At the hybrid DFT (HSE06) level, AsIn3Se4Zn (P1, No. 1) shows a lattice parameter along the a axis of 5.889 Å, a unit-cell parameter b of 7.180 Å and a lattice constant c of 7.215 Å.

At the r2SCAN+D3(BJ) level, VPt2Se4Te2 (C2/m) shows a lattice parameter along the a axis of 6.666 Å, a unit-cell parameter b of 11.16 Å and a lattice constant c of 5.466 Å.

At the DFT (r2SCAN) level, an Au-on-Cu substitution in Ag2CoCu (Cm, No. 8) (1 in 9) shows a lattice parameter along the a axis of 4.756 Å, a unit-cell parameter b of 2.756 Å, a lattice constant c of 9.122 Å, an average distance from the dopant site to its 12 nearest neighbors of 2.812 Å and a ΔV_atom/V_atom of 1.723 %.

At the DFT (r2SCAN) level, a Bi-on-Nb substitution in NbOSc3 (R-3m, No. 166) (1 in 7) shows a lattice parameter along the a axis of 6.284 Å, a lattice constant c of 7.708 Å, an average distance from the dopant site to its 12 nearest neighbors of 3.224 Å and a ΔV_atom/V_atom of 1.378 %.

At the DFT (r2SCAN) level, W substituting for Mo in HfZrMoN3 (P63mc) (1 in 8) shows a lattice parameter along the a axis of 3.045 Å, a lattice constant c of 16.68 Å, an average distance from the dopant site to its 6 nearest neighbors of 2.161 Å and a ΔV_atom/V_atom of -0.006 %.

At the DFT (r2SCAN) level, a Sb-on-Nb substitution in cubic BaNbO3 (1 in 8) shows a lattice parameter along the a axis of 4.141 Å, an average distance from the dopant site to its 6 nearest neighbors of 2.196 Å and a ΔV_atom/V_atom of 3.060 %.

At the DFT (r2SCAN) level, H3KO2 (P21/c, No. 14) shows a lattice parameter along the a axis of 5.818 Å, a unit-cell parameter b of 5.733 Å and a lattice constant c of 7.825 Å.

According to rVV10, a Rh-on-Si substitution in orthorhombic silicon disulfide (25% Rh) has a lattice parameter along the a axis of 5.298 Å, a unit-cell parameter b of 9.497 Å, a lattice constant c of 5.964 Å, an average distance from the dopant site to its 4 nearest neighbors of 2.270 Å and a ΔV_atom/V_atom of 1.673 %.

According to DFT (r2SCAN), HfO8TiV2 (Cmmm, No. 65) has a lattice parameter along the a axis of 6.427 Å, a unit-cell parameter b of 6.518 Å, a lattice constant c of 6.087 Å, a ρ_calc of 5.942 g/cm^3, a mean nearest-neighbour distance of 1.937 Å and a closest atom–atom distance of 1.898 Å.

At the hybrid DFT (HSE06) level, Nb3O6Zr (R-3, No. 148) shows a lattice parameter along the a axis of 8.150 Å and a lattice constant c of 14.51 Å.

At the DFT (r2SCAN) level, C2P2TiV3 (P3m1, No. 156) shows a lattice parameter along the a axis of 3.092 Å, a lattice constant c of 10.98 Å, a ρ_calc of 5.234 g/cm^3, a mean nearest-neighbour distance of 2.166 Å and a mean nearest-neighbour (NN) distance of phosphorus for a coordination number of 6 of 2.438 Å.

According to DFT (r2SCAN), a Ti-on-vanadium substitution in CuRb2S4V (Fddd, No. 70) (1 in 4) has a lattice parameter along the a axis of 5.476 Å, a unit-cell parameter b of 13.39 Å, a lattice constant c of 23.74 Å, an average distance from the dopant site to its 4 nearest neighbors of 2.259 Å and a ΔV_atom/V_atom of 1.212 %.